{"compound": "CdZn3S3Se", "space_group": "Cm", "system": "+1.6% biaxial strain in the (001) plane", "method": "PBE", "average electron effective mass [m_e]": 0.13}
{"compound": "strontium aluminum tantalate", "space_group": "P4/mmm", "system": "+1% biaxial strain in the (001) plane", "method": "PBEsol", "remark": "doubtful", "direction-averaged hole mass m_h (harmonic mean) [m_e]": 1.237}
{"compound": "MoTaSe4", "space_group": "P-6m2", "method": "LDA", "N(E) within ~0.2 eV of E_F [states/eV per atom]": 0.445}
{"compound": "AlBN2", "space_group": "P-6m2", "method": "LDA", "theoretical band-gap energy [eV]": 2.91}
{"compound": "magnesium germanium nitride", "space_group": "R3m", "method": "LAK", "volume per atom [Å³/atom]": 12.2}
{"compound": "Cu2ZnSnSe4", "space_group": "I-42m", "system": "+0.8% biaxial strain in the (001) plane", "method": "PBEsol", "energy relative to the unstrained structure [meV per atom]": 0.537, "mean in-plane stress (negative in compression) [GPa]": 0.528}
{"compound": "CoNiGeSi", "space_group": "P21", "system": "-1.5% biaxial strain in the (010) plane", "method": "optB86b-vdW", "N(E) within ~0.2 eV of E_F [states/eV per atom]": 0.473}
{"compound": "Na4SSe", "space_group": "P4/mmm", "system": "-1% biaxial strain in the (001) plane", "method": "PBEsol", "remark": "without LO-TO splitting", "maximum zone-center phonon frequency (no LO-TO splitting) [cm-1]": 241}
{"compound": "Al2GaP3", "space_group": "Cc", "method": "PBEsol", "a-axis lattice constant [Å]": 6.688, "unit-cell parameter b [Å]": 11.58, "c-axis lattice parameter [Å]": 6.688, "ρ [g cm⁻³]": 2.946, "average nearest-neighbor distance [Å]": 2.362, "∠(a, c) of the conventional cell [°]": 109.5}
{"compound": "TiHf2NbO8", "space_group": "Cmm2", "system": "+3% shear strain between [001] and [100]", "method": "LDA", "net magnetization [μB per atom]": 0.07}
{"compound": "AlB3N4", "space_group": "Imm2", "system": "at 6 GPa", "method": "GFN1-xTB (tight binding)", "theoretical direct gap E_g,dir [eV]": 1.081}
{"compound": "MnFeP2Se6", "system": "atomically thin sheet", "method": "HSE06", "highest spin magnetic moment among all atomic sites [μB]": 4.390}